Calculated properties

When Bi4SeTe5 (R-3m) is calculated with rev-vdW-DF2, the enthalpy of formation is -0.26 eV/atom.
When Pt2NiAg2Cu7 (Pmmm) (-3.6% biaxial strain in the (001) plane) is calculated with DFT (PBEsol), the average DOS within approximately ±0.4 eV of the Fermi level is 0.447 states/eV per atom, the strain energy is 20.88 meV/atom and the mean biaxial stress (tension positive) is -7.799 GPa.